First-principles data

When Y2TaNbO8 [C2] (-3% uniaxial strain along [010]) is calculated with r²SCAN, the longest distance from Ta to its first shell of neighbours is 1.940 Å and the mean transverse strain is 0.630 %.